| compound | system | theory | remark | result |
|---|---|---|---|---|
| monoclinic zirconium dioxide | Os-on-Zr substitution (Os$_{\mathrm{Zr}}$), charge -3, spin 1/2, about C1 symmetry, nucleus: O with 1 Os at 2.01 Å and 3 Zr at 2.09 to 2.24 Å, 2.01 Å from the atom with the most spin | r2SCAN on HSE06 geometries | this charge is never the stable one; in a test radical the isotropic part was over 25% off the all-electron value | isotropic ¹⁷O hyperfine constant A$_{iso}$ -6.86 MHz; electron–nuclear dipolar coupling constant T for ¹⁷O (A∥ = A$_{iso}$ + 2T) -7.60 MHz |
| m-hafnia | S–H defect pair (S$_{\mathrm{O}}$–H$_{\mathrm{i}}$), charge 0, spin 1/2, on the O site with 3 Hf at a mean 2.08 Å, about C1 symmetry, nucleus: O with 3 Hf at 2.05 to 2.11 Å and 1 H at 2.31 Å, 2.31 Å from the atom with the most spin | hybrid DFT (HSE06) | this charge is never the stable one | isotropic ¹⁷O hyperfine constant A$_{iso}$ -5.12 MHz; electron–nuclear dipolar coupling constant T for ¹⁷O (A∥ = A$_{iso}$ + 2T) -2.87 MHz; ¹⁷O quadrupolar coupling constant C$_{Q}$ -0.89 MHz; EFG asymmetry parameter η 0.64; spin density integrated over the atom's Voronoi cell 0.018 electrons; PAW-sphere s spin population of the atom 0.001 electrons |
| alpha-aluminum oxide | Si–Zn defect pair (Si$_{\mathrm{Al}}$–Zn$_{\mathrm{Al}}$), charge +1, spin 1/2, about C1 symmetry, nucleus: O with 4 Al at 1.85 to 1.99 Å, 5.92 Å from the atom with the most spin | DD-PBE0 on HSE06 geometries | - | isotropic ¹⁷O hyperfine constant A$_{iso}$ -3.99 MHz; electron–nuclear dipolar coupling constant T for ¹⁷O (A∥ = A$_{iso}$ + 2T) -3.85 MHz; ¹⁷O quadrupolar coupling constant C$_{Q}$ 2.31 MHz; spin density integrated over the atom's Voronoi cell 0.021 electrons |